{"formula": "C at the (114)[1-10] Σ9 STGB of fcc Cu", "case": "interstitial solute, 0.92×10¹⁴ atoms/cm²", "xc": "PBEsol + Landauer transport", "remark": "the same calculation in r2SCAN missed its lab check on pure metals' clean boundaries; a lower structure may exist; may not be converged", "solute-induced increase in specific grain boundary resistance [fΩ m²]": 0.11, "specific resistance (resistance × area) [fΩ m²]": 0.228, "mean probability of electron backscattering at the interface [%]": 20.6, "G/A (Landauer) [×10¹⁵ S/m²]": 0.9020}
{"formula": "F at the symmetric Σ7 (21-30)[0001] tilt GB in hexagonal close-packed Ru", "case": "on Ru sites, solute coverage 3.28 atoms/nm²", "xc": "PBEsol + Landauer transport", "remark": "the same calculation in r2SCAN missed its lab check on pure metals' clean boundaries; the solute changed the boundary's structure", "solute-induced increase in specific grain boundary resistance [fΩ m²]": 0.029, "specific resistance (resistance × area) [fΩ m²]": 0.609, "mean probability of electron backscattering at the interface [%]": 47.0, "G/A (Landauer) [×10¹⁵ S/m²]": 0.7723}